Calculated properties

Formula & Symmetry & Case & Method & Remark & Result \\
\hline
bare rutile GeO₂(110) & - & ordered monolayer of the amine C10H6F17N (R-NH2 → RNH2*, R = 1H,1H,2H,2H-perfluorodecyl) & BEEF-vdW on rev-vdW-DF2 geometries & this kind of calculation missed its lab check; sensitive to the slab's thickness & packing density with the lowest energy per molecule (out of 2.24, 2.8 and 3.74) 2.24 molecules/nm² \\
diamond cubic Si & Fd-3m & In on Si's site next to Pt on Si's site, net spin 0 μB at charge +1 and 1 μB at charge 0 & DD-r2SCAN & the carrier changes its orbital on the way; such barriers missed their lab check, and real ones can be far lower & Marcus capture barrier (electron capture at charge +1) 0.77 eV; Marcus capture barrier (hole capture at charge 0) 0.13 eV \\
CdTe & F-43m & interstitial Na at the Cd core of the 30° Shockley partial, Burgers vector 1/6⟨112⟩, line along ⟨110⟩, glide plane (111), core structure: glide set, unreconstructed, one defect per 18.5 Å of line & HSE06 on r2SCAN geometries & the same calculation in r2SCAN missed its lab check in Si; includes the potential of a charged line, which depends on the cell & binding energy to the dislocation (positive if they attract, Fermi level 0.38 eV above the valence band) -0.10 eV; binding energy to the dislocation (positive if they attract, Fermi level 1.46 eV above the valence band) 0.48 eV \\
AlN (P63mc) with Si on 6.25% of the Al sites (3.0×10²¹ cm⁻³) & - & periodic array of neutral dopants, at the undoped r2SCAN lattice, site symmetry 3m, no spin-orbit coupling & r²SCAN & not checked against measurements; another form is close in energy, and other methods may prefer it; its carriers are neither clearly free nor bound; the conduction band edge is ill-defined & shift on doping of the lowest level into which the conduction band edge splits -0.630 eV; spectral weight of the lowest level into which the conduction band edge splits 44 %; shift on doping of the second-lowest level into which the conduction band edge splits 0.178 eV; spectral weight of the second-lowest level into which the conduction band edge splits 51 % \\
alpha-Al₂O₃ & - & Hf_Al-Hᵢ associate, M_tot = 0 μ_B at q = 0, M_tot = 1 μ_B at q = -1 & HISS & such barriers missed their lab check, and real ones can be far lower & Marcus capture barrier (electron capture at charge 0) 0.00 eV \\
tetragonal PbTiO₃ & - & Fᵢ & r²SCAN & the guest may have taken a host atom's site; this charge state isn't settled & Bader charge of the F atom (defect charge +3) -0.76 e \\
H₂(a) → 2 H(a) over Rh(111) predosed with F to 11.9 atoms/nm² & - & lateral cell area: 1.01 nm² & harmonic transition-state theory on r2SCAN+rVV10//rev-vdW-DF2 & the same calculation in rev-vdW-DF2 missed its lab check on clean surfaces' barriers; the saddle has no imaginary mode on a rigid slab; the saddle is mainly another motion than the bond's breaking; the slab's lower magnetic state isn't used & log10 of the forward rate constant in s⁻¹ (200 °C) 6.0; log10 of the forward rate constant in s⁻¹ (300 °C) 7.1; log10 of the forward rate constant in s⁻¹ (400 °C) 8.0; log10 of the backward rate constant in s⁻¹ (300 °C, per site at unit coverages) 12.4; log10 of the reaction probability per collision from the gas (300 °C, if the layer doesn't block it) -4.3 \\
zinc-blende InP & F-43m & Mo on In's site, in its lowest form at each charge & HSE & - & isotropic principal value of the elastic dipole (positive if it expands the crystal) (charge +1, Fermi level at the valence band top) -3.2 eV \\
amorphous In-Ga-Zn oxide (In:Ga:Zn = 5:1:6) & - & H atom (of a hydroxyl; nearest O at 0.981 and 1.87 Å; its O has Zn at 2.02 Å (which has 4 O), Zn at 2.04 Å (5 O), In at 2.42 Å (5 O)) at interstitial H (charge -1; as a hydroxyl; nearest metals Zn at 2.3 Å, Zn at 2.6 Å, In at 2.7 Å, In at 2.9 Å and In at 2.9 Å) & LAK on r2SCAN geometries & such values missed their lab check, which had only other elements; a learned potential made the glass; it may ionize in a larger cell; metals trap two of the electrons, and in HSE06 such forms are almost never as stable as charge +1; includes a lasting rearrangement of the glass & quadrupole coupling C_Q of ²H 0.246 MHz; field-gradient asymmetry η 0.07 \\
HfZrO₄ & No. 7 & C_O-Hᵢ associate, on the O sublattice with 1 Hf and 2 Zr neighbours, average bond length 2.11 Å, total magnetization 0 μB for q = +3 and 1 μB for q = +2, in a metastable structure at q = +2 & HISS & it has rearranged away from the named sites; one charge is never the lowest (negative U); such values missed their lab check & relaxation energy (charge +3, from the geometry of charge +2) 2.94 eV; Huang Rhys factor (charge +3, from the geometry of charge +2) 40; effective phonon energy (charge +3, along the +3/+2 configuration coordinate) 73 meV; relaxation energy (charge +2, from the geometry of charge +3) 2.46 eV; Huang Rhys factor (charge +2, from the geometry of charge +3) 52; effective phonon energy (charge +2, along the +3/+2 configuration coordinate) 45 meV \\
amorphous Ga-Zn oxide (Ga:Zn = 5:1) & - & O atom (bonded to 2 Ga and 2 Zn; 2.96 Å from the defect) at an O vacancy (charge +2; the missing O was bonded to 3 Ga; nearest metals Ga at 2.0 Å, Ga at 2.2 Å, Ga at 2.2 Å, Ga at 3.1 Å and Ga at 3.6 Å) & r²SCAN & not checked against measurements; a learned potential made the glass; without the cell's charged background, about 0.2 eV higher per unit of positive charge; with the core hole its sign may differ & initial-state O 1s binding-energy shift (relative to its element's mean in the defect-free film) 0.73 eV; initial-state O 1s binding-energy shift (relative to the same atom without the defect) 0.37 eV \\
magnesium interstitial in amorphous SiOCN with 11% hydrogen & - & mean over the most stable site of each cell & r²SCAN & not checked against measurements; the glass is a bond-switching model & transition level above valence band (+2/0) 1.94 eV \\
P2O5-SiO2 glass with an atomic ratio Si:P of 8:1 (model composition Si₃₂P₄O₇₄) & - & reaction P=O + HCl → P(Cl)-OH of one molecule with one P=O bond, at one 1.45 Å bond picked as typical, with the attacked P bonded to O at 1.45, O at 1.55, O at 1.55 and O at 1.59 Å, and the double bond's O to 1 P, at the transition state & r2SCAN+rVV10 & the glass is a bond-switching model & distance from the attacked P to the double bond's O 1.54 Å; distance from the attacked P to the molecule's Cl 2.30 Å; distance from the molecule's Cl to the transferred H 3.24 Å; distance from the double bond's O to the transferred H 0.98 Å \\
H-decorated O vacancy near the interface of amorphous HfO₂ on amorphous Al₂O₃ & - & z = 1.9 Å into amorphous HfO₂, with z = 0 at interface 1 & r²SCAN & one site in one model; a metastable level in HSE06; the same calculation in HSE06 missed its lab check & transition level above valence band of amorphous HfO2 (+1/0) 3.52 eV; transition level above valence band of amorphous HfO2 (0/-1) 3.45 eV \\
hexagonal MoP & No. 187 & Au dissolved, rich limits from the elemental reference phases or the onset of spontaneous vacancy formation, neglecting secondary compound phases & r²SCAN & not checked against measurements & equilibrium activation energy of diffusion as an interstitial, from its most stable site (Mo-rich) 6.31 eV; equilibrium activation energy of diffusion as an interstitial, from its most stable site (P-rich) 6.27 eV \\
ZnF₂(110) & - & ligand transfer F* + SiBr4 → Br* + SiFBr3, which hands Br to a top Zn atom (originally bonded to 5 F), A = 1.65 nm² per surface cell & rev-vdW-DF2//r2SCAN+rVV10 & not checked against measurements & energy of the most strongly bound state found (relative to the separated reactants) -1.57 eV; reaction energy (from the most strongly bound state found to the separated products) 0.65 eV \\
zinc-blende BN & - & Mg_B-V_N associate, charge -1, spin 1/2, about Cs symmetry, nucleus: B with 3 N at 1.54 to 1.55 Å, with the most spin & HSE & in a test radical the isotropic part was over 25% off the all-electron value & isotropic ¹¹B hyperfine coupling a 249 MHz; axial ¹¹B hyperfine coupling b (A∥ = a + 2b) 39.2 MHz \\
amorphous indium gallium zinc oxide with an atomic ratio of In:Ga:Zn = 2:1:2 & - & O atom (bonded to 1 In and 2 Zn; to 1 In, 1 Ga and 2 Zn without the defect; 3.25 Å from the defect) at an O vacancy (charge 0; the missing O was bonded to 1 Ga and 3 Zn; nearest metals Zn at 1.2 Å, Ga at 1.9 Å, Zn at 2.3 Å, Zn at 2.6 Å and Zn at 3.6 Å) & LAK on r2SCAN geometries & such values missed their lab check; a learned potential made the glass & quadrupole coupling C_Q of ¹⁷O -2.39 MHz \\
H-decorated V_O near the interface between the (100) face of orthorhombic Hf₀.₅Zr₀.₅O₂ and amorphous SiO₂ & - & z = 5.7 Å into amorphous SiO₂, with z = 0 at interface 1 & r²SCAN & one site in one model; not checked against measurements & binding energy (positive if bound) relative to a free H atom (charge 0 before and after) 2.10 eV; binding energy (positive if bound) relative to a free H atom (Fermi level at the CBM of orthorhombic Hf0.5Zr0.5O2) 2.10 eV \\
zinc-blende ZnS & No. 216 & Si_S & HSE & a further charge may be stable & highest stable charge 4 e; lowest stable charge -2 e \\
dissociation of adsorbed CH₃OH into adsorbed CH₃O and H on Cl-precovered Ru(0001) (5.9 Cl atoms per nm²) & - & lateral cell area: 1.02 nm² & optB88-vdW//rev-vdW-DF2 & the same calculation in rev-vdW-DF2 missed its lab check on clean surfaces' barriers; any barrier to entering the layer is left out & energy of the transition state relative to the gas-phase reactant 0.03 eV \\
fluorinated monoclinic HfO2(-111), with 18.3 F per nm² & - & ligand transfer F* + Al(C2H5)3 → C2H5* + AlF(C2H5)2, which hands C2H5 to a top Hf atom (originally bonded to 5 F and 3 O), 1.31 nm² cell & RPBE//r2SCAN+rVV10 & r2SCAN+rVV10 missed its lab check on barriers; a higher saddle may lie on the way; a more strongly bound state lies off this path; the starting site has a lower form; the surface is metastable, as it has a lower form & overall barrier (largest rise from any state to a later one, desorption included) 1.51 eV \\
a-Si₃N₄ surface at coverages of 4.3 nm⁻² for NH₂ and 4.3 nm⁻² for NH & - & etch step (*N)3SiF + HCl(g) → (*N)2SiClF + *NH (HCl breaking the Si-N back bond), at the silicon atom that originally has one 1.61 Å Si-F bond and 1.74, 1.74 and 1.75 Å Si-N bonds, losing the 1.74 Å bond, 1.16 nm² per cell & HSE06-D3(BJ)//r2SCAN+rVV10 with a CCSD(T) cluster correction & not checked against measurements; its edge-sharing tetrahedra may be unusually reactive; one patch of a glass that a learned potential made; one site of one small amorphous model; the surface is metastable, as it has a lower form & reaction energy (from the separated reactants to the product) -0.41 eV \\
low-density amorphous InGaZnO₄ (4.75 g/cm³) & - & Ga atom (bonded to 5 O; 3.08 Å from the defect) at an O vacancy with one H 3.0 Å away (charge -1; as H on metal; the missing O was bonded to 2 In and 1 Zn; the metals nearest to the vacant site are In at 1.4 Å, In at 2.4 Å, Zn at 2.6 Å, Ga at 3.1 Å and In at 3.7 Å) & HSE06 on r2SCAN geometries & such values missed their lab check; a learned potential made the glass; metals trap two of the electrons, and in HSE06 such forms are almost never as stable as charge +1 & quadrupole coupling C_Q of ⁷¹Ga -17.7 MHz \\